| Compound | Space group | Case | Method | Formation energy [eV] |
|---|---|---|---|---|
| Cu2AgPS4 | Pmn21, no. 31 | neutral vacant Ag site, Ag-rich | DFT-r2SCAN | 0.25 |
| MoWS4 | Amm2, no. 38 | neutral vacant W site, W-rich | r²SCAN+rVV10 | 7.14 |
| Ru2YSi2 | I4/mmm, no. 139 | neutral vacant Ru site, Ru-rich | DFT-r2SCAN | 2.68 |
| HfBa2S4 | I4/mmm, no. 139 | neutral vacant Hf site, Hf-rich | r²SCAN+rVV10 | 8.06 |
| Be2GeSiAs4 | I-4, no. 82 | neutral vacant As site, As-rich | DFT-r2SCAN | 3.05 |
| ilmenite-type SnCaO3 | - | neutral vacant Ca site, Ca-rich | DFT-r2SCAN | 10.21 |
| MoCa3O6 | P21/c, no. 14 | neutral vacant O site, site 4e at 0.17 0.18 0.45, O-rich | DFT-r2SCAN | 4.83 |
| Heusler Co2MnGa | Fm-3m | neutral Co vacancy, Co-rich | DFT-r2SCAN | 1.02 |